DFT results

transition structure for formation of CrH(O)2Cl and BH2Cl via gas-phase ligand exchange of CrO2Cl2 with BH3, singlet path, step 2 of 2 by ωB97X-D3(BJ) -> chromium–chlorine distance for the bond that the reaction cleaves 2.48 angstrom, bond order (Mayer) of the Cr–Cl bond broken on going from reactants to products 0.48, boron–hydrogen distance for the bond that the reaction cleaves 1.32 angstrom, bond order (Mayer) of the B–H bond broken on going from reactants to products 0.50, Cr-H bond distance (bond that forms during the reaction) 1.70 angstrom, Cr-H Mayer bond order (bond formed by the reaction) 0.41